{"compound": "B₂O₃ (011̄1) with a Ru (0001) overlayer", "method": "r²SCAN+rVV10 with HSE06 band edges", "electron barrier [eV]": 3.47}
{"compound": "cubic TiW (100) [bcc (100)] on tetragonal BaAl₂Te₄ (100)", "method": "r²SCAN+rVV10 with HSE06 band edges", "remark": "this method failed a lab check: a barrier's change between two metals on one substrate", "electron barrier [eV]": 0.296, "hole barrier [eV]": 1.72}
{"compound": "Ag on Ga2AsSb(001)", "method": "r²SCAN with HSE06 band edges", "remark": "this method failed a lab check: a barrier's change between two contacts on one III–V crystal; this method failed a lab check: a barrier's change between two nitrides or other such compounds on Si or Ge", "electron barrier [eV]": 0.226, "hole barrier [eV]": 0.186}
{"compound": "hexagonal Nb₂AlC (0001) on cubic KZnF₃ (100)", "method": "r²SCAN+rVV10 with HSE06 band edges", "remark": "this method failed a lab check: a barrier's change between two metals on one substrate", "electron barrier [eV]": 1.63, "hole barrier [eV]": 4.75}
{"compound": "rhombohedral Bi₄Se₃ (0001) on rhombohedral Y₆WO₁₂ (101̄1)", "method": "r²SCAN+rVV10 with HSE06 band edges", "remark": "this method failed a lab check: a barrier's change between two metals on one substrate", "electron barrier [eV]": 1.02, "hole barrier [eV]": 3.39}
{"compound": "orthorhombic NiSi (001) on rhombohedral LiRhO₂ (0001)", "method": "r²SCAN+rVV10 with HSE06 band edges", "remark": "this method failed a lab check: a barrier's change between two metals on one substrate", "electron barrier [eV]": 1.04, "hole barrier [eV]": 2.34}
{"compound": "rhombohedral Pt₃Te₄ (0001) on trigonal Mg₄Ta₂O₉ (0001)", "method": "r²SCAN+rVV10 with HSE06 band edges", "remark": "this method failed a lab check: a barrier's change between two metals on one substrate", "electron barrier [eV]": 4.07, "hole barrier [eV]": 1.82}
{"compound": "EuSi2 on AlGaSb2(110)", "method": "r²SCAN with HSE06 band edges", "remark": "this method failed a lab check: a barrier's change between two contacts on one III–V crystal; this method failed a lab check: a barrier's change between two nitrides or other such compounds on Si or Ge", "electron barrier [eV]": 0.501, "hole barrier [eV]": 0.347}
{"compound": "Ta₂O₅ (111) with a Ga (010) overlayer", "method": "r²SCAN+rVV10 with HSE06 band edges", "electron barrier [eV]": 0.595}
{"compound": "1L WSi₂N₄/NiSi₂ (111) interface", "method": "r²SCAN+rVV10 with HSE06 band edges", "remark": "this method failed a lab check: a barrier's change between two contacts, against spectra", "electron barrier [eV]": 1.49, "hole barrier [eV]": 1.20}
{"compound": "cubic TmMg (100) on hexagonal WS₂ (0001)", "method": "r²SCAN+rVV10 with HSE06 band edges", "remark": "this method failed a lab check: a barrier's change between two metals on one substrate; 4f levels left out", "electron barrier [eV]": 0.506, "hole barrier [eV]": 0.998}
{"compound": "GaN/amorphous Al₀.₆B₀.₄O₀.₆N₀.₆ interface", "method": "r²SCAN with hybrid band edges", "remark": "a learned potential made the glass; this method failed a lab check: barrier for electrons", "electron barrier [eV]": 2.62}
{"compound": "bcc K (110) on tetragonal NiSi₃P₄ (102)", "method": "r²SCAN+rVV10 with HSE06 band edges", "remark": "this method failed a lab check: a barrier's change between two metals on one substrate", "electron barrier [eV]": 0.581, "hole barrier [eV]": 0.331}
{"compound": "tetragonal MoSi₂ (001) on zinc-blende AlSb (110)", "method": "r²SCAN+rVV10 with HSE06 band edges", "remark": "this method failed a lab check: a barrier's change between two metals on one substrate", "electron barrier [eV]": 1.18, "hole barrier [eV]": 0.371}
{"compound": "fcc Ag (100) on orthorhombic Ba₂PdF₆ (100)", "method": "r²SCAN+rVV10 with HSE06 band edges", "remark": "this method failed a lab check: a barrier's change between two metals on one substrate", "electron barrier [eV]": 1.05, "hole barrier [eV]": 2.98}
{"compound": "Ti₅Si₃ contact on ZnTe (001)", "method": "r²SCAN with HSE06 band edges", "remark": "this method failed a lab check: a barrier's change between two contacts on one III–V crystal; this method failed a lab check: a barrier's change between two nitrides or other such compounds on Si or Ge", "electron barrier [eV]": 1.32, "hole barrier [eV]": 0.640}
{"compound": "MAX-phase Ti₂AlN (0001) on tetragonal AgGaS₂ (103)", "method": "r²SCAN+rVV10 with HSE06 band edges", "remark": "this method failed a lab check: a barrier's change between two metals on one substrate", "electron barrier [eV]": 0.701, "hole barrier [eV]": 1.57}
{"compound": "1L ZrSe₃/Bi (011̄2) interface", "method": "r²SCAN+rVV10 with HSE06 band edges", "remark": "the sheet didn't stay whole; this method failed a lab check: a barrier's change between two contacts, against spectra", "electron barrier [eV]": 0.751, "hole barrier [eV]": 0.473}
{"compound": "Fm-3m Al(110) on F-43m CuBr(110)", "method": "r²SCAN+rVV10 with HSE06 band edges", "remark": "this method failed a lab check: a barrier's change between two metals on one substrate", "electron barrier [eV]": 1.06, "hole barrier [eV]": 1.13}
{"compound": "Nb(110) on SrO(110) (rock salt structure)", "method": "r²SCAN+rVV10 with HSE06 band edges", "electron barrier [eV]": 0.634}
{"compound": "R-3m Bi(0001) on F-43m SiGe(110)", "method": "r²SCAN+rVV10 with HSE06 band edges", "remark": "this method failed a lab check: a barrier's change between two metals on one substrate", "electron barrier [eV]": 0.823, "hole barrier [eV]": 0.185}
{"compound": "cubic PtAl (111) on orthorhombic SrZnO₂ (001)", "method": "r²SCAN+rVV10 with HSE06 band edges", "remark": "this method failed a lab check: a barrier's change between two metals on one substrate", "electron barrier [eV]": 0.656, "hole barrier [eV]": 3.20}
{"compound": "Ir contact on SiGe (100)", "method": "r²SCAN with HSE06 band edges", "electron barrier [eV]": 0.839, "hole barrier [eV]": 0.195}
{"compound": "ZnO (101̄0) with a Re (0001) overlayer", "method": "r²SCAN+rVV10 with HSE06 band edges", "electron barrier [eV]": -0.0396}
{"compound": "fcc Cu (110) on tetragonal AgInSe₂ (110)", "method": "r²SCAN+rVV10 with HSE06 band edges", "remark": "this method failed a lab check: a barrier's change between two metals on one substrate", "electron barrier [eV]": -0.225, "hole barrier [eV]": 1.11}
{"compound": "tetragonal WSi₂ (101) on tetragonal MgF₂ (110), lattice match 3", "method": "r²SCAN+rVV10 with HSE06 band edges", "remark": "this method failed a lab check: a barrier's change between two metals on one substrate", "electron barrier [eV]": 2.88, "hole barrier [eV]": 6.75}
{"compound": "P63/mmc Nb2AlC(0001) on Pnma Sb2Se3(101)", "method": "r²SCAN+rVV10 with HSE06 band edges", "remark": "this method failed a lab check: a barrier's change between two metals on one substrate", "electron barrier [eV]": 0.895, "hole barrier [eV]": 0.446}
{"compound": "P63/mmc Sr(0001) on Fm-3m KF(100)", "method": "r²SCAN+rVV10 with HSE06 band edges", "remark": "this method failed a lab check: a barrier's change between two metals on one substrate", "electron barrier [eV]": 0.519, "hole barrier [eV]": 7.88}
{"compound": "Pnnm NiSb2(010) on I4/mmm Na2HgO2(001)", "method": "r²SCAN+rVV10 with HSE06 band edges", "remark": "this method failed a lab check: a barrier's change between two metals on one substrate", "electron barrier [eV]": 1.99, "hole barrier [eV]": 0.798}
{"compound": "hexagonal ZrB₂ (0001) on trigonal SrZn₂P₂ (0001)", "method": "r²SCAN+rVV10 with HSE06 band edges", "remark": "this method failed a lab check: a barrier's change between two metals on one substrate", "electron barrier [eV]": 0.559, "hole barrier [eV]": 0.886}
{"compound": "tetragonal Sn (100) on tetragonal Sr₂TiO₄ (001)", "method": "r²SCAN+rVV10 with HSE06 band edges", "remark": "this method failed a lab check: a barrier's change between two metals on one substrate", "electron barrier [eV]": 0.335, "hole barrier [eV]": 3.20}
{"compound": "1L TiS₃/Pt₃Sn (111) interface", "method": "r²SCAN+rVV10 with HSE06 band edges", "remark": "the sheet didn't stay whole; this method failed a lab check: a barrier's change between two contacts, against spectra", "electron barrier [eV]": 0.182, "hole barrier [eV]": 0.934}